Simulation summary

crystal	space group	system	theory	remark	result
Cu4Ni2Sn3Sb3	R32	+3% biaxial strain in the (11-20) plane, other dimensions held	GGA-PBEsol	-	calculated band gap 0.00 eV
Zn$_2$NiCo	P4/mmm	-	GGA-PBEsol	-	magnetic moment 0.24 μB per atom
vanadium diphosphide	C2/m	uniaxially strained by -1.6% along [001]	PET-MAD-S 1.6 (machine-learned potential)	-	volume 13.5 Å³ per atom
MgCdSn2P4	I-4	-	r²SCAN	-	volume 25.3 Å³ per atom
Lu$_2$CaO$_4$	Fd$\bar{3}$m	-	GGA-PBEsol	-	calculated smallest direct gap 3.678 eV
In$_2$Pd	I4/mcm	-	SevenNet-0 (machine-learned potential)	-	volume 21.6 Å³ per atom
Al$_7$P$_6$Sb	R3m	-	HSE	-	volume 21.6 Å³ per atom
WC-type niobium mononitride	P$\bar{6}$m2	external pressure of 5 GPa	r2SCAN+rVV10	-	density of states within about 0.2 eV of the Fermi level 0.091 states/eV per atom
ScCoIr2B2	Cccm	-1% biaxial strain in the (010) plane	r²SCAN	-	calculated band gap 0.00 eV
Ga$_2$AlSbO$_7$	Cm	-	GGA-PBEsol	without LO-TO splitting	highest zone-center phonon 906 cm⁻¹
KSbS$_2$	C2/c	-	GGA-PBEsol	-	volume 28.6 Å³ per atom
Zr$_3$GeO$_8$	I$\bar{4}$2m	applied [001]–[110] shear of +1.5%	HISS	-	calculated smallest direct gap 6.847 eV
ZnMg$_3$O$_4$	P4/mmm	uniaxially strained by -4.5% along [100]	GGA-PBEsol	-	volume 9.2 Å³ per atom
Rh$_4$Ba$_2$Ge$_2$AsP	Amm2	-	r2SCAN+SOC	-	calculated band gap 0.00 eV
SnSi$_3$	P3m1	-	GGA-PBEsol	-	volume 23.3 Å³ per atom
Mg$_3$CdO$_4$	R3m	-	r²SCAN	-	electron effective mass 0.38 electron masses